4-layer stack of InSe in AbbA BccB AbbA BaaB stacking, bottom-up stacking notation, uppercase anions | HSE06 on r2SCAN+rVV10 geometries (remark: not checked against measurements) | CBM weight on layer 1 from the bottom: 19 % | CBM weight on layer 2 from the bottom: 32 % | CBM weight on layer 3 from the bottom: 30 % | CBM weight on layer 4 from the bottom: 18 %